{"compound": "Sc4RuCo3", "space_group": "P4/mmm, #123", "system": "Lu at the Sc position (next to 8 Co), site fraction 1/16", "method": "DFT (r2SCAN)", "remark": "doubtful", "density of states within about 0.4 eV of the Fermi level [states/eV per atom]": 0.488}
{"compound": "(110)-oriented RbKNaSb surface", "space_group": "F-43m, #216", "system": "film thickness 11.5 Å", "method": "hybrid DFT (HSE06)", "ionization potential [eV]": 2.79}
{"compound": "MgY2Sc", "space_group": "P4mm, #99", "method": "DFT-LDA", "density of states within about 0.2 eV of the Fermi level [states/eV per atom]": 1.552, "mean Fermi velocity [10⁵ m/s]": 1.935}
{"compound": "MgY2Pd3Al4", "space_group": "P-4m2", "system": "neutral Al vacancy (site 3 of 3), 30-atom cell", "method": "WC", "density of states within about 0.4 eV of the Fermi level [states/eV per atom]": 0.599}